Computed values

- La2CuGe3 (P-6m2): DFT (r2SCAN) resistivity times mean free path along worst axis 124 ×10⁻¹⁶ Ω m²
- neodymium iron germanide (NdFeGe2) (P-1): DFT (r2SCAN) resistivity times mean free path along worst axis 49.0 ×10⁻¹⁶ Ω m²
- lanthanum palladium arsenide (LaPd3As2) (C2/m): DFT (r2SCAN) resistivity times mean free path along worst axis 51.1 ×10⁻¹⁶ Ω m²
- cesium scandium chloride (CsScCl3) (P63/mmc): r²SCAN+rVV10 resistivity times mean free path along worst axis 134 ×10⁻¹⁶ Ω m², spin polarisation of current 23 %
- Zr2Mn3Al (P63/mmc): DFT (r2SCAN) resistivity times mean free path along worst axis 29.2 ×10⁻¹⁶ Ω m²
- Mg-Cu compound MgCu5 (C2/m): DFT (r2SCAN) resistivity times mean free path along worst axis 9.28 ×10⁻¹⁶ Ω m²
- Mg-Au-Al compound Mg6Au2Al (Immm): DFT (r2SCAN) resistivity times mean free path along worst axis 29.3 ×10⁻¹⁶ Ω m²
- ScRh2Zn (P4/mmm): DFT (r2SCAN) resistivity times mean free path along worst axis 15.0 ×10⁻¹⁶ Ω m²
- Sr-Ag-Zn-Sn compound Sr2AgZn4Sn3 (P-4m2): DFT (r2SCAN) resistivity times mean free path along worst axis 48.9 ×10⁻¹⁶ Ω m²
- La2IrPt3Ge4 (P-4m2): DFT (r2SCAN) resistivity times mean free path along worst axis 56.4 ×10⁻¹⁶ Ω m², spin polarisation of current 0.0 %
- zirconium aluminum antimonide (Zr2AlSb3) (P-4m2): DFT (r2SCAN) resistivity times mean free path along worst axis 137 ×10⁻¹⁶ Ω m²
- zirconium titanium arsenide (ZrTi2As) (Cmcm): DFT (r2SCAN) resistivity times mean free path along worst axis 33.5 ×10⁻¹⁶ Ω m²